Fe$_2$Ga [Pnma] | r²SCAN | net moment: 1.67 μB per atom
CaF$_5$Hg [C2/c] | r²SCAN | net moment: 0.00 μB per atom
Co$_5$Pt$_4$ [I4/mmm] | r²SCAN | net moment: 1.28 μB per atom
Ag$_3$CaFe$_4$O$_{12}$ [Im$\bar{3}$] | r²SCAN+U | net moment: 0.00 μB per atom
IrK$_2$O$_2$Rb [Pnnm] | r²SCAN | net moment: 0.00 μB per atom
GeMnO [Cm] | r²SCAN | net moment: 0.00 μB per atom
NiU$_6$ [I4/mcm] | r²SCAN | net moment: 0.22 μB per atom
weberite CuF$_7$InNa$_2$ | r²SCAN | net moment: 0.00 μB per atom